We ran RPBE//rev-vdW-DF2 on the reaction Al(CH3)3* → Al(CH3)2* + CH3* on Al-terminated Al3Ta(110) precovered with 3.6 N(CH3)2 per nm² (1.4 nm² cell) (remark: the saddle has no imaginary mode on a rigid slab; the layer rearranges into a higher form than its reference, and a lower one may exist; the barrier may be too low, as DFT didn't follow the whole path; the saddle is mainly another motion than the bond's breaking; it binds differently on the clean surface; the clean surface's value is doubtful) and found that its energy of the transition state less that on the clean surface, both relative to the gas is 1.80 eV.
When SiH4(a) → SiH3(a) + H(a) on Si-terminated t-WSi2(112) predosed to a coverage of 18.5 W atoms/nm² (periodic surface cell of 1.24 square nanometres) is calculated with optB88-vdW//rev-vdW-DF2 (remark: the same calculation in rev-vdW-DF2 missed its lab check on clean surfaces' barriers; the surface itself rearranges; the layer rearranges into a higher form than its reference, and a lower one may exist; the layer is metastable; only an estimate, as no saddle converged; it binds differently on the clean surface), the energy of the transition state less that on the clean surface, both relative to the gas is -2.54 eV.
We ran RPBE//rev-vdW-DF2 on the reaction Ni(dmap)* → Ni* + dmap* on Ni/Si-terminated NiSi(111) precovered with 10.4 O per nm² (1.16 nm² cell, dmap: 1-dimethylamino-2-propoxide) (remark: the layer has a lower arrangement that the search missed; the surface itself rearranges; the layer rearranges into a lower form than its reference; the search may have missed a lower arrangement of the layer; may include a further rebuilding of the surface; the clean surface was searched harder than the layer; only an estimate, as no saddle converged) and found that its energy of the transition state less that on the clean surface, both relative to the gas is -0.29 eV.
When the reaction Co(acac)3* → Co(CH3C(O)CHC(CH2)O)(acac)2* + H* on Si-terminated CoSi2(111) precovered with 4.0 I per nm² (1.49 nm² cell, acac: acetylacetonate) is calculated with r2SCAN+rVV10//rev-vdW-DF2 (remark: the same calculation in rev-vdW-DF2 missed its lab check on clean surfaces' barriers; it binds differently on the clean surface), the energy of the transition state less that on the clean surface, both relative to the gas is 0.89 eV.
When the elementary step Si2H6(ads) + Cl(ads) → SiH3SiH2(ads) + HCl(ads) on Si-terminated NbSi2(10-12) at a precoverage of 9.1 Cl nm⁻² (periodic surface cell of 1.53 square nanometres) is calculated with r2SCAN+rVV10//rev-vdW-DF2 (remark: the same calculation in rev-vdW-DF2 missed its lab check on clean surfaces' barriers; the layer has a lower arrangement that the search missed; the barrier may be too high, as the path starts above the reactants' lowest state; the surface itself rearranges; the layer rearranges into a higher form than its reference, and a lower one may exist; the search may have missed a lower arrangement of the layer; may include a further rebuilding of the surface; it binds differently on the clean surface), the energy of the transition state less that on the clean surface, both relative to the gas is 2.06 eV.
We ran r2SCAN+rVV10//rev-vdW-DF2 on the reaction Ru(cymene)(chd)* → Ru(cyclo[CH2CHCHCHCHCH])(cymene)* + H* on Ru(0001) precovered with 7.5 O per nm² (1.59 nm² cell, chd: 1,3-cyclohexadiene, cymene: p-cymene) (remark: the same calculation in rev-vdW-DF2 missed its lab check on clean surfaces' barriers; it binds differently on the clean surface) and found that its energy of the transition state less that on the clean surface, both relative to the gas is 0.44 eV.
We ran optB88-vdW//rev-vdW-DF2 on the reaction N2H4* → 2 NH2* on Mo(110) precovered with 1.1 PhMe per nm² (1.75 nm² cell) (remark: the same calculation in rev-vdW-DF2 missed its lab check on clean surfaces' barriers; the clean surface's cell may differ in width) and found that its energy of the transition state less that on the clean surface, both relative to the gas is 0.19 eV.
When the reaction Ti(N(CH3)2)2Cl2* → Ti(N(CH3)2)2Cl* + Cl* on Al-terminated γ-TiAl(110) precovered with 3.7 N(CH3)2 per nm² (periodic surface cell of 1.37 square nanometres) is calculated with optB88-vdW//rev-vdW-DF2 (remark: the same calculation in rev-vdW-DF2 missed its lab check on clean surfaces' barriers; the program warned about an electronic state; the layer rearranges into a higher form than its reference, and a lower one may exist; it binds differently on the clean surface), the energy of the transition state less that on the clean surface, both relative to the gas is 2.39 eV.
When the reaction Rh(Me-amd)(CO)2* → Rh(Me-amd)(CO)* + CO* on Rh(111) precovered with 7.6 CO per nm² (1.57 nm² cell, Me-amd: N,N'-dimethylacetamidinate) is calculated with RPBE//rev-vdW-DF2 (remark: the top lies below the separated reactants or products), the energy of the transition state less that on the clean surface, both relative to the gas is 1.72 eV.
When the reaction SiH4* + F* → SiH3* + HF* on Si-terminated MnP-type RhSi(011) (axes b < a < c) precovered with 10.1 F per nm² (periodic surface cell of 1.58 square nanometres) is calculated with optB88-vdW//rev-vdW-DF2 (remark: the same calculation in rev-vdW-DF2 missed its lab check on clean surfaces' barriers; the layer has a lower arrangement that the search missed; the barrier may be too high, as the path starts above the reactants' lowest state; the surface itself rearranges; the layer rearranges into a lower form than its reference; may include a further rebuilding of the surface; it binds differently on the clean surface; the clean surface's value is doubtful), the energy of the transition state less that on the clean surface, both relative to the gas is 1.65 eV.
We ran optB88-vdW//rev-vdW-DF2 on the surface reaction CH3OH(ads) → CH2OH(ads) + H(ads) on Cp-covered Ir(211) (1.6 Cp nm⁻²) (periodic surface cell of 1.82 square nanometres) (remark: the same calculation in rev-vdW-DF2 missed its lab check on clean surfaces' barriers; the clean surface's cell may differ in width) and found that its energy of the transition state less that on the clean surface, both relative to the gas is 0.11 eV.
We ran rev-vdW-DF2 on the surface reaction ScI3(ads) → ScI2(ads) + I(ads) on Al/Sc-terminated Al3Sc(111) initially covered with C2H5 at 5.2 per nm² (periodic surface cell of 1.16 square nanometres) (remark: this method missed its lab check on clean surfaces' barriers; the layer rearranges into a higher form than its reference, and a lower one may exist; getting through the layer probably has a higher barrier; only an estimate, as no saddle converged; it binds differently on the clean surface) and found that its energy of the transition state less that on the clean surface, both relative to the gas is 2.62 eV.